CrNi4(110) surface in No. 87, 3.9 Å thick film
functional: HLE17
N(E) within ~0.2 eV of EF: 1.596 states/eV per atom

Hf4SSe3Te4 in No. 6
functional: r2SCAN+D3(BJ)
lattice constant a: 6.654 Å
lattice parameter b: 3.855 Å
c: 13.12 Å

Mg2La3Pt2AuIn(010) surface in No. 38, 13.2 Å thick film
functional: r2SCAN+SOC
remark: doubtful: it includes the strain energy of another functional's geometry
surface energy per unit area: 1.16 J/m^2

BaPd6Sb4 in No. 187, arsenic replacing antimony (9-fold site), 1 of 12 replaced
functional: DFT (LDA)
N(E) within ~0.4 eV of EF: 0.507 states/eV per atom